DFT results

GdMnSi (No. 129), Sb-on-Si substitution, 1 of 8 replaced by MACE-MPA-0 (machine-learned potential) => substitution energy 0.6 eV